| formula | case | theory | remark | reaction energy from the separated reactants to the separated products [eV] |
|---|---|---|---|---|
| a-SiO2 with a surface OH coverage of 4.1 per nm² | reaction [C4H7O2]* + MoCl5 → Cl* + [C4H7O2]MoCl4 at a full inhibitor layer of butanoic acid (bound by nPrCOOH + OH* → C4H7O2* + H2O; 3.4 per nm²), 1.45 nm² of surface per supercell | HSE06-D3(BJ)//r²SCAN+rVV10 | not checked against measurements; one patch of a glass that a learned potential made; the separated products may be too high; the slab has a lower form | 0.17 |